Calculated properties

When CoNi6Sb (P4/mmm) is calculated with r²SCAN, the volume is 11.6 Å³ per atom.

When Ba4GaFeSe2 (Pm) is calculated with r²SCAN, the volume is 37.3 Å³ per atom.

When Ti2CoIr3 (R-3m) is calculated with r²SCAN, the volume is 14.8 Å³ per atom.

When MnGaAl (Amm2) is calculated with r²SCAN (remark: doubtful), the volume is 16.2 Å³ per atom.

We ran PET-OMat-S (machine-learned potential) on Au5Ag4 (I4/mmm) and found that its volume is 17.8 Å³ per atom.

When Ta2Re3W2 (Cm) is calculated with GGA-PBEsol, the volume is 15.7 Å³ per atom.

When NiSbTe (P2_13) is calculated with MACE-MPA-0 (machine-learned potential), the volume is 21.3 Å³ per atom.

When ZrV2N4 (Cmcm) is calculated with HSE, the volume is 9.5 Å³ per atom.